When NaLiTaNbO6 (Cm, No. 8) is calculated with r2SCAN meta-GGA (remark: doubtful: it includes the strain energy of another functional's geometry), the mixing enthalpy with respect to Amm2 Li2TaNbO6 and Amm2 Na2TaNbO6 is 3.880 meV per atom.
We ran WC on NaLi3Ta2Nb2O12 (Cm, No. 8) (remark: doubtful: it includes the strain energy of another functional's geometry) and found that its mixing enthalpy with respect to Amm2 Li2TaNbO6 and Amm2 Na2TaNbO6 is 4.557 meV per atom.